r2SCAN gives MoIrSi [#62] a formation enthalpy of -0.57 eV per atom.
r2SCAN+rVV10 gives K2MgCl4 [#139] a formation enthalpy of -2.28 eV per atom.
r2SCAN gives a neutral N vacancy in CaCdN [P4/nmm] a vacancy-induced change in total magnetic moment of 0.00 μ_B.
r2SCAN+rVV10 predicts that SnRu6Mo12Se24 [P-1] has a formation enthalpy of -0.60 eV per atom.
r2SCAN+rVV10 predicts that CsAcTe2 [#166] has a theoretical E_gap of 2.14 eV.
r2SCAN+rVV10 gives CrB-type CaSi [Cmcm] a net magnetic moment μ of 0.00 μ_B/atom.
r2SCAN+rVV10 predicts that a CsSb4O6Cl(0001) slab [#191] has an E_surf of 0.13 J/m^2.
r2SCAN gives the (001) surface of Ir5In2Ga4 [I4/mmm] an E_surf of 0.51 J/m^2.
optB86b-vdW predicts that Ga2Al2SeS5 [P2/m] has a theoretical density of 3.48 g/cm³ and an energy above the convex hull of competing phases of 30 meV atom⁻¹.
VASP (PBEsol, Makov-Payne) gives threefold vacancy beside Y in HfO2, 4 nm on 3.3 nm of SiO2 an E_bind of 0.765 eV, a memory window (MW) of 3.81 V, a log10 of the retention time in seconds of 6.53 and a log10 of the erase time in seconds of -1.68.
HSE06+D3 gives Be2AsI [#122] a net magnetic moment μ of 0.00 μ_B/atom.
r2SCAN predicts that the (130) surface of ZnBe2O3 [Cmc21] has an ionization potential of 6.30 eV.
r2SCAN+rVV10 predicts that TiOCl2 [#12] has a formation enthalpy of -2.45 eV per atom.
an independent-particle absorption spectrum (r2SCAN+rVV10, shifted to HSE06's gap) predicts that Lu3O3SCl [#166] (gap: HSE06, wavelength: 589, thickness: 500) has a theoretical absorption onset relative to the band gap of 0.59 eV, a real refractive index (589 nm) of 2.13 and a birefringence Δn at 589 nm of 0.016.
r2SCAN predicts that a Li2BaO2(210) slab [#62] has an E_surf of 0.68 J/m^2.
PET-OMat, on slabs that it relaxed and DFT didn't gives Ba2EuO3 [#164] a ⟨γ⟩_Wulff (MLIP-only slab relaxation) of 0.24 J/m^2, a Wulff area fraction of the predominant crystal form, from slabs optimized solely with a machine-learned interatomic potential of 100 %, an equilibrium morphology flatness (slabs optimized with a machine-learning force field alone) of 1, an elongation of the equilibrium crystal shape from slabs relaxed only with a machine-learning interatomic potential of 1.02 and a Wulff particle sphericity Ψ (slabs relaxed by MLFF only) of 0.81.